Calculated properties

* Ti4GaC2S (space group P-6m2), neutral S-on-C antisite, 32-atom cell: HSE06 N(E) within ~0.4 eV of EF 0.260 states/eV per atom